First-principles data

Si substituting for Co at the coincidence interface of B20 CoSi(001) with TiN(001) (Γ = 1/0.77 nm⁻² (antisite atoms), 4:9 surface-cell registry, azimuthal rotation 0°, TiN strained -2.4% and -2.4%) was studied in r2SCAN (remark: not checked against measurements; an idealized interface, with no sites tried inside the TiN; the host has moments that may be an artifact; the interface was relaxed in a higher electronic state), where its free-surface segregation energy of an antisite atom in CoSi, segregated to the CoSi fracture surface (negative if bound) equals -2.40 eV.

Within r2SCAN+rVV10, S substituting for Si at the coincidence interface of B20 CoSi(001) with two sheets of graphene (1 solute per 0.77 nm², 4:15 surface-cell coincidence, twist 15°, graphene strain 0.8% and -3%) (remark: not checked against measurements; an idealized interface, with no sites tried inside the graphene; may not be fully relaxed; the host has moments that may be an artifact; the interface was relaxed in a higher electronic state) is found to have an E_seg,FS (substitutional site in bulk CoSi, solute on the CoSi fracture surface, negative if favourable) of -2.43 eV.

Co substituting for Si at the coincidence interface of B20 CoSi(001) with Ti(0001) (one antisite atom per 1.15 nm², matched at 6:15 surface cells, rotated by 0°, Ti strained by 3.4% and -0.5%) was studied in r2SCAN (remark: not checked against measurements; an idealized interface, with no sites tried inside the Ti; the partner has distorted; a lower structure may exist; the host has moments that may be an artifact; the interface was relaxed in a higher electronic state; the conductor would break within itself first), where its free-surface segregation energy from a substitutional site in bulk CoSi (negative if bound) (antisite atom on the Ti fracture surface) equals 1.02 eV.